First-principles data

According to LDA, HfS2BrCl (space group P1, No. 1) (remark: doubtful: it includes the strain energy of another functional's geometry) has an energy of mixing from HfS2Br2 and HfS2Cl2 in the P-1 structure of 4.033 meV/atom.
At the LDA level, Hf2S4BrCl3 (space group P1, No. 1) (remark: doubtful: it includes the strain energy of another functional's geometry) shows an energy of mixing from HfS2Br2 and HfS2Cl2 in the P-1 structure of 2.275 meV/atom.